DFT results

When Fr2MnI6 (Fm-3m) is calculated with DFT (PBEsol), the largest spin moment on one atom is 3.206 μB, the Poisson's ratio (Hill average) is 0.283, the longitudinal speed of sound in a polycrystal is 1.683 km/s, the transverse speed of sound in a polycrystal is 0.927 km/s and the elastic Debye temperature is 89.77 K. When MnPbBr₂I₂ (#12) (with the lattice vectors of PbCdBr₂I₂) is calculated with DD-PBE0, the largest spin moment on one atom is 4.641 μB. We ran WC on NiMoF6 (R-3) and found that its largest spin moment on one atom is 1.546 μB. When MoF2Cl2 (P2/c) (at 4.5 GPa) is calculated with hybrid DFT (HSE06) (remark: doubtful: differences from other cells or methods may come from unequal k-meshes, smearings or other settings), the largest spin moment on one atom is 1.193 μB. We ran PBEsol+SOC on MoW3O8 (Pm-3m) (remark: doubtful: a missing or small moment may come from starting with too little spin, or none) and found that its largest spin moment on one atom is 0.001 μB. We ran PBEsol+U on ZrMn2O6 (P-31m) (on the lattice of TiMn2O6) and found that its largest spin moment on one atom is 2.937 μB. We ran DFT (PBEsol) on NiSiO₃ (#148) (-0.75% [0001] uniaxial strain) and found that its largest spin moment on one atom is 1.572 μB, its energy relative to the unstrained cell is 0.466 meV/atom and its uniaxial stress, positive in tension is -2.292 GPa. We ran DFT (PBEsol) on ErNbAl4 (F-43m) and found that its largest spin moment on one atom is 2.639 μB. We ran mBEEF on Mn2FeC6As6 (P-31m) and found that its largest spin moment on one atom is 4.231 μB. When AlOsCl₆ (#166) is calculated with AM05 (remark: not the ground state), the largest spin moment on one atom is 0.746 μB. We ran MN15-L on MoFr₂OI₅ (#107) (-4.5% [110] uniaxial strain) (remark: not the ground state) and found that its largest spin moment on one atom is 1.043 μB. We ran SCAN+rVV10 on stannite-type CoCu₂GeSe₄ (with the lattice vectors of Cu₂CoSnSe₄) and found that its largest spin moment on one atom is 2.246 μB.